Compound; Symmetry; Theory; Formation energy [eV per atom]
Ag4SiGeS6; No. 8; PBEsol; -0.3